First-principles data

Within harmonic transition-state theory on rev-vdW-DF2, the reaction cyclo[C(CH3)CH2CH2CH2CH]* → cyclo[C(CH3)CH2CH2CHCH]* + H* on Ru(0001) (remark: this method missed its lab check on barriers) is found to have a log10(k_f/s⁻¹) at 200 °C of 11.6, a log10(k_f/s⁻¹) at 300 °C of 11.9, a log10(k_f/s⁻¹) at 400 °C of 12.1, a log10 of the backward rate constant in site⁻¹ s⁻¹ at 300 °C and unit coverages of 7.0 and a log10 of the reactive uptake coefficient per gas-surface collision at T = 300 °C of 0.0.